* I4/mmm La2O2Te(103) on F-43m GaSb(110): r2SCAN+rVV10 with HSE06 band edges valence offset (film less substrate) -1.15 eV, conduction offset (film less substrate) 0.853 eV
* P-3m1 SrMg2As2(10-11) with a P31c Ge3N4(10-10) overlayer: r2SCAN+rVV10 with HSE06 band edges valence offset (film less substrate) -1.47 eV, conduction offset (film less substrate) 0.495 eV
* P4/nmm BaHCl(001) on I-4 Cu2ZnGeTe4(001): r2SCAN+rVV10 with HSE06 band edges valence offset (film less substrate) -1.56 eV, conduction offset (film less substrate) 2.49 eV
* Pm-3m BaSnO3(110) with an I4mm Pb2ZrTiO6(100) [perovskite (110)] overlayer, lattice match 2: r2SCAN+rVV10 with HSE06 band edges valence offset (film less substrate) 0.945 eV
* P63/m Ba4Ta2O9(10-10) with a F-43m CdS(110) overlayer: r2SCAN+rVV10 with HSE06 band edges valence offset (film less substrate) -0.117 eV, conduction offset (film less substrate) -3.61 eV
* Pm-3m BaSnO3(110) with a Fm-3m GeTe(110) overlayer, lattice match 2: r2SCAN+rVV10 with HSE06 band edges valence offset (film less substrate) 3.16 eV, conduction offset (film less substrate) 0.854 eV
* Fd-3m ZnCr2O4(100) with a F-43m CuBr(100) overlayer: r2SCAN+rVV10 with HSE06 band edges valence offset (film less substrate) 1.38 eV, conduction offset (film less substrate) -0.685 eV
* F-43m AlSb(110) with a C2/c Nb2O5(100) overlayer: r2SCAN+rVV10 with HSE06 band edges valence offset (film less substrate) -3.40 eV, conduction offset (film less substrate) -0.846 eV
* I4/mmm Na2HgO2(001) with a P42/mnm ZnF2(100) overlayer: r2SCAN+rVV10 with HSE06 band edges valence offset (film less substrate) -5.11 eV, conduction offset (film less substrate) -1.74 eV
* F-43m GaAs(110) with a Fm-3m Li2S(110) overlayer: r2SCAN+rVV10 with HSE06 band edges valence offset (film less substrate) -2.28 eV, conduction offset (film less substrate) 0.738 eV
* F-43m SiGe(110) on C2/c ZrMo2O8(001): r2SCAN+rVV10 with HSE06 band edges valence offset (film less substrate) 2.98 eV, conduction offset (film less substrate) -0.339 eV
* I-4 ZnIn2Se4(100) on F-43m InP(100): r2SCAN+rVV10 with HSE06 band edges valence offset (film less substrate) -0.281 eV, conduction offset (film less substrate) 0.153 eV